compound; system; functional; Wiberg bond index (WBI) of the Ba–water bond
aqueous [Ba(H2O)9]²⁺; tricapped trigonal prismatic, singlet; ωB97M-V/SMD//B3LYP-D4 with no outer waters; 0.04